With LAK on r²SCAN geometries, we obtain for an In atom (bonded to 5 O at 2.03 to 2.31 Å) in amorphous indium gallium oxide with an atomic In:Ga ratio of 1:1 (defect-free, quenched sample 4) (remark: such values missed their lab check, which had only other elements; a learned potential made the glass) a ¹¹⁵In quadrupole coupling C_Q (eQV_zz/h) of -363 MHz.
Calculations on an In atom (bonded to 5 O; 2.67 Å from the defect) at an O vacancy holding two H (charge +2; as one H on metal and a hydroxyl; the missing O was bonded to 1 In and 2 Zn; nearest metals Zn at 1.9 Å, In at 2.2 Å, Zn at 2.4 Å, In at 3.1 Å and Zn at 3.6 Å) in amorphous In-Ga-Zn-O (In:Ga:Zn = 2:1:3) with r2SCAN (remark: such values missed their lab check, which had only other elements; a learned potential made the glass) yield a ¹¹⁵In quadrupole coupling C_Q (eQV_zz/h) of 196 MHz and an electric field gradient asymmetry parameter of 0.32.
Calculations on an In atom (bonded to 5 O at 2.06 to 2.24 Å) in amorphous In-Ga-Zn-O (In:Ga:Zn = 3:1:1) (defect-free, quenched sample 1) with HSE06 on r²SCAN geometries (remark: such values missed their lab check, which had only other elements; a learned potential made the glass) yield a ¹¹⁵In quadrupole coupling C_Q (eQV_zz/h) of 120 MHz.
Calculations on an In atom (bonded to 5 O; 3.73 Å from the defect) at interstitial H (charge -1; as a hydroxyl; nearest metals Zn at 2.4 Å, Ga at 2.4 Å, Zn at 2.5 Å, In at 2.7 Å and In at 2.8 Å) in amorphous InGaZnO4 with LAK on r²SCAN geometries (remark: such values missed their lab check, which had only other elements; a learned potential made the glass; metals trap two of the electrons, and in HSE06 such forms are almost never as stable as charge +1) yield a ¹¹⁵In quadrupole coupling C_Q (eQV_zz/h) of -306 MHz.
Calculations on an In atom (bonded to 6 O at 2.09 to 2.27 Å) in amorphous In-Zn oxide (In:Zn = 5:1) (defect-free, quenched sample 2) with HSE06 on r²SCAN geometries (remark: such values missed their lab check, which had only other elements; a learned potential made the glass) yield a ¹¹⁵In quadrupole coupling C_Q (eQV_zz/h) of -159 MHz.
Calculations on an In atom (bonded to 6 O; 3.21 Å from the defect) at interstitial H (charge -1; as H on metal; nearest metals In at 1.8 Å, In at 2.6 Å, In at 3.2 Å, In at 3.4 Å and Ga at 3.4 Å) in amorphous In-Ga-Zn-O (In:Ga:Zn = 1:2:1) with LAK on r²SCAN geometries (remark: such values missed their lab check, which had only other elements; a learned potential made the glass; usually not the lowest form at this charge; the sign means little, as η is near 1) yield a ¹¹⁵In quadrupole coupling C_Q (eQV_zz/h) of 184 MHz.
With HSE06 on r²SCAN geometries, we obtain for an In atom (bonded to 5 O and 1 H; to 6 O without the defect; 2.04 Å from the defect) at an O vacancy holding two H (charge +2; as one H on metal and a hydroxyl; the missing O was bonded to 2 In, 1 Ga and 1 Zn; nearest metals In at 2.0 Å, In at 2.2 Å, Ga at 2.2 Å, Zn at 2.9 Å and Ga at 3.4 Å) in amorphous In-Ga-Zn-O (In:Ga:Zn = 3:1:2) (remark: such values missed their lab check, which had only other elements; a learned potential made the glass; the sign means little, as η is near 1) a ¹¹⁵In quadrupole coupling C_Q (eQV_zz/h) of 195 MHz.
Calculations on an In atom (bonded to 6 O; 3.81 Å from the defect) at an O vacancy (charge 0; the missing O was bonded to 3 In and 1 Zn; nearest metals In at 1.7 Å, In at 1.8 Å, In at 2.7 Å, Zn at 2.7 Å and In at 3.6 Å) in amorphous In-Ga-Zn oxide (In:Ga:Zn = 5:1:3) with HSE06 on r²SCAN geometries (remark: such values missed their lab check, which had only other elements; a learned potential made the glass) yield a ¹¹⁵In quadrupole coupling C_Q (eQV_zz/h) of 33 MHz.
With r2SCAN, we obtain for an In atom (bonded to 5 O at 2.08 to 2.26 Å) in amorphous indium gallium oxide with an atomic In:Ga ratio of 1:5 (defect-free, quenched sample 1) (remark: such values missed their lab check, which had only other elements; a learned potential made the glass) a ¹¹⁵In quadrupole coupling C_Q (eQV_zz/h) of -302 MHz and an electric field gradient asymmetry parameter of 0.71.
With r²SCAN with semicore states, we obtain for an In atom (bonded to 6 O at 2.11 to 2.26 Å) in amorphous indium zinc oxide with an atomic In:Zn ratio of 1:1 (defect-free, quenched sample 2) (remark: such values missed their lab check, which had only other elements; a learned potential made the glass) a ¹¹⁵In quadrupole coupling C_Q (eQV_zz/h) of -138 MHz.
Calculations on an In atom (with a share of the trapped electrons; neighbours O at 2.09, 2.22, 2.23 and 2.31 Å; nearest metal In at 2.80 Å; 2.11 Å from the defect) at an O vacancy holding one H (charge -1; as H on metal; the missing O was bonded to 3 In; nearest metals In at 2.1 Å, In at 2.1 Å, In at 2.3 Å, In at 3.5 Å and Zn at 3.5 Å) in amorphous indium zinc oxide with an atomic In:Zn ratio of 1:5 with HSE06 on r²SCAN geometries (remark: such values missed their lab check, which had only other elements; a learned potential made the glass; it may ionize in a larger cell; metals trap two of the electrons, and in HSE06 such forms are almost never as stable as charge +1) yield a ¹¹⁵In quadrupole coupling C_Q (eQV_zz/h) of -196 MHz and an electric field gradient asymmetry parameter of 0.85.
With r2SCAN, we obtain for an In atom (bonded to 6 O; 2.76 Å from the defect) at interstitial H (charge +1; as a hydroxyl; nearest metals Ga at 2.3 Å, Ga at 2.3 Å, Zn at 2.7 Å, In at 2.8 Å and Zn at 3.0 Å) in amorphous In-Ga-Zn-O (In:Ga:Zn = 2:1:2) (remark: such values missed their lab check, which had only other elements; a learned potential made the glass) a ¹¹⁵In quadrupole coupling C_Q (eQV_zz/h) of -79 MHz and an electric field gradient asymmetry parameter of 0.50.
With LAK on r²SCAN geometries, we obtain for an In atom (bonded to 6 O; 2.82 Å from the defect) at interstitial H (charge -1; as a hydroxyl; nearest metals In at 2.7 Å, In at 2.8 Å, In at 2.9 Å, In at 3.0 Å and In at 3.1 Å) in amorphous In2O3 (remark: such values missed their lab check, which had only other elements; a learned potential made the glass; it may ionize in a larger cell; metals trap two of the electrons, and in HSE06 such forms are almost never as stable as charge +1) a ¹¹⁵In quadrupole coupling C_Q (eQV_zz/h) of -288 MHz.
With r2SCAN, we obtain for an In atom (bonded to 5 O; 2.75 Å from the defect) at interstitial H (charge -1; as a hydroxyl; nearest metals Zn at 2.5 Å, In at 2.7 Å, In at 2.7 Å, In at 2.9 Å and Ga at 3.1 Å) in amorphous In-Ga-Zn-O (In:Ga:Zn = 4:2:3) (remark: such values missed their lab check, which had only other elements; a learned potential made the glass; it may ionize in a larger cell; metals trap two of the electrons, and in HSE06 such forms are almost never as stable as charge +1) a ¹¹⁵In quadrupole coupling C_Q (eQV_zz/h) of 217 MHz and an electric field gradient asymmetry parameter of 0.33.
Calculations on an In atom (bonded to 4 O; 3.08 Å from the defect) at an O vacancy holding one H (charge -1; as H on metal; the missing O was bonded to 3 In and 1 Ga; nearest metals In at 2.1 Å, Ga at 2.2 Å, In at 2.5 Å, In at 2.7 Å and In at 3.7 Å) in amorphous In-Ga oxide (In:Ga = 3:1) with HSE06 on r²SCAN geometries (remark: such values missed their lab check, which had only other elements; a learned potential made the glass; it may ionize in a larger cell; metals trap two of the electrons, and in HSE06 such forms are almost never as stable as charge +1) yield a ¹¹⁵In quadrupole coupling C_Q (eQV_zz/h) of -250 MHz.
With HSE06 on r²SCAN geometries, we obtain for an In atom (bonded to 5 O; 3.32 Å from the defect) at interstitial H (charge +1; as a hydroxyl; nearest metals Zn at 2.5 Å, Zn at 2.5 Å, Zn at 2.6 Å, Zn at 2.6 Å and Zn at 2.6 Å) in amorphous In-Zn oxide (In:Zn = 1:3) (remark: such values missed their lab check, which had only other elements; a learned potential made the glass; includes a lasting rearrangement of the glass) a ¹¹⁵In quadrupole coupling C_Q (eQV_zz/h) of 82 MHz.